{"formula": "ScPt₅Zn₄", "sg": "#123", "xc": "DFT-r2SCAN", "ħω_p [eV]": 4.96, "rms band velocity at the Fermi level [×10⁵ m/s]": 6.75, "ρ·λ [×10⁻¹⁶ Ω m²]": 15.4, "smallest intraband plasma frequency [eV]": 4.57, "ωp,max [eV]": 5.15, "figure of merit ρλ along the optimal transport axis [×10⁻¹⁶ Ω m²]": 13.8}
{"formula": "SrCa2RhIn", "sg": "P4/mmm", "xc": "DFT-r2SCAN", "free-carrier plasma energy without interband screening [eV]": 3.37, "lowest bare plasma energy over all polarisations [eV]": 2.95, "ħω of the lowest plasmon [eV]": 9.84, "−Re(ε)/Im(ε) at a wavelength of 633 nm": 0.02, "solar-weighted absorptance of an optically thick sample [%]": 51, "light transmittance τv of a 10 nm layer [%]": 42}
{"formula": "Mg₃Sn(CO₃)₄", "sg": "#155", "xc": "DFT-r2SCAN", "oxygen 2p occupation number per atom": 4.9, "occupied O 2p band center relative to the valence band maximum [eV]": -4.24}
{"formula": "BaPtPuS₃", "sg": "#63", "xc": "DFT-r2SCAN", "atomic volume [Å³ per atom]": 23}
{"formula": "Mg₂FeRh₄Ge", "sg": "#123", "xc": "DFT-r2SCAN", "net magnetic moment μ [μB/atom]": 0.6}
{"formula": "SrTaO₃", "sg": "#127", "xc": "DFT-r2SCAN", "free-carrier plasma energy without interband screening [eV]": 4.96, "ħω of the lowest plasmon [eV]": 2.28, "width of the transparency window above the plasmon [eV]": 0.08, "−Re(ε)/Im(ε) at a wavelength of 633 nm": 4.1, "solar-weighted absorptance of an optically thick sample [%]": 35, "light transmittance τv of a 10 nm layer [%]": 90}
{"formula": "Sr3Rh4Al12", "sg": "P63/mmc", "xc": "DFT-r2SCAN", "atomic volume [Å³ per atom]": 18}
{"formula": "Y5Co5Ga", "sg": "Cmcm", "xc": "DFT-r2SCAN", "maximum local spin magnetic moment μ_spin within a sphere [μB]": 1.45, "energy by which the best altermagnetic configuration is favored over the best non-altermagnetic one [meV per magnetic atom]": -42}
{"formula": "HfTiSnC", "sg": "#164", "xc": "DFT-HSE06", "theoretical band gap Eg [eV]": 0.0}
{"formula": "LiTl₂TaS₄", "sg": "#5", "xc": "DFT-HSE06", "theoretical smallest valence-to-conduction band separation at the same k-point [eV]": 2.76, "theoretical band gap including spin-orbit coupling [eV]": 2.35, "theoretical direct band gap with SOC [eV]": 2.59}
{"formula": "MgRu₂Si₂", "sg": "#127", "xc": "DFT-r2SCAN", "real part of the dielectric function at 633 nm": 0.81, "imaginary part of the dielectric function at 633 nm": 14}
{"formula": "MgTiCu₄Zn₂", "sg": "#123", "xc": "DFT-r2SCAN", "free-carrier plasma energy without interband screening [eV]": 4.46, "lowest bare plasma energy over all polarisations [eV]": 4.31, "ħω of the lowest plasmon [eV]": 13.52, "solar-weighted absorptance of an optically thick sample [%]": 41, "light transmittance τv of a 10 nm layer [%]": 28, "spectral width of the indefinite-permittivity range [eV]": 0.00}
{"formula": "PdAu₆", "sg": "#166", "xc": "DFT-r2SCAN", "ħω_p [eV]": 7.28, "rms band velocity at the Fermi level [×10⁵ m/s]": 11.3, "ρ·λ [×10⁻¹⁶ Ω m²]": 10.8, "smallest intraband plasma frequency [eV]": 6.80, "ωp,max [eV]": 7.51, "figure of merit ρλ along the optimal transport axis [×10⁻¹⁶ Ω m²]": 10.4}
{"formula": "Cs₃Sc₂US₆", "sg": "#12", "xc": "r2SCAN+rVV10", "formation enthalpy [eV/atom]": -1.9}
{"formula": "C₁₄H₁₀S₅", "sg": "#2", "xc": "r2SCAN+rVV10", "hull distance [meV/atom]": 188, "atomization energy per atom [eV/atom]": 4.98, "crystallographic density Dx [g/cc]": 1.66}
{"formula": "Hf₂ZrCoCu₂Al₃", "sg": "#38", "xc": "DFT-r2SCAN", "atomic volume [Å³ per atom]": 16}